compound	space group	system	method	surface energy [J/m²]
NaCa4HO4	I4/m	(100) surface	r2SCAN+rVV10	0.96
(001) La1 P1 Ru1 surface	P4/nmm	-	r2SCAN+rVV10	0.51